DFT results

| Crystal | Symmetry | Case | Method | Remark | ΔE_sub [eV] |
|---|---|---|---|---|---|
| CaAu2Ge2 | I4/mmm | Sb substituting for Ge, 1 in 10 | PET-OMAD-S (machine-learned potential) | - | 0.22 |
| A15 Mo3Si | Pm-3n, cubic | La incorporated on the Mo sublattice, 1-in-24 replacement | PET-OMat-S (machine-learned potential) | - | 3.77 |
| CaSi3 | I4/mmm | Bi substituting for Si (site 2 of 2), 1 in 48 | GAM | doubtful: it includes the strain energy of another functional's geometry | 2.06 |
| Rh | Fm-3m | Ni substituting for Rh, 1 in 27 | DFT (PBEsol) | - | 0.28 |
| GaAl7Sb8 | P3m1, trigonal | Sn incorporated on the Al sublattice (site 3 of 7), 1-in-21 replacement | DFT (r2SCAN) | - | 1.24 |
| Rb2Cu2TiTe4 | C222, orthorhombic | Sb incorporated on the Te sublattice, 1-in-16 replacement | DFT (r2SCAN) | - | 1.62 |
| BaIn2S2Se2 | Cccm, orthorhombic | As incorporated on the S sublattice, 1-in-8 replacement | DFT (LDA) | doubtful: it includes the strain energy of another functional's geometry | 2.49 |
| 2H-WTe2 | - | Ge incorporated on the Te sublattice, 1-in-16 replacement | TM | doubtful: it includes the strain energy of another functional's geometry | 1.85 |
| LaRh2Si2N | I4/mmm, tetragonal | F incorporated on the N sublattice, 1-in-5 replacement | SevenNet-l3i5 (machine-learned potential) | - | -2.01 |
| TaPd | P4/nmm, tetragonal | Bi incorporated on the Pd sublattice, 1-in-16 replacement | hybrid DFT (HSE06) | doubtful: it includes the strain energy of another functional's geometry | 2.46 |
| beta-Sr2SiO4 | P21/c | Ni substituting for Si, 1 in 4 | DFT (r2SCAN) | - | 8.54 |
| Ca2MgZn3 | P63/mmc, hexagonal | Cd incorporated on the Mg sublattice, 1-in-6 replacement | rev-vdW-DF2 | doubtful: it includes the strain energy of another functional's geometry | -0.34 |